ZnCdSb3As (#14); r²SCAN's bands fitted to HSE06's (with spin-orbit coupling); band gap used in the calculation (HSE06 with spin-orbit coupling) 0.81 eV
Zn3Ca3Sb4 (#220), temperature: 300, bands: hse06, carriers: electrons, doping: 19; r²SCAN's bands fitted to HSE06's (with spin-orbit coupling); band gap used in the calculation (HSE06 with spin-orbit coupling) 0.79 eV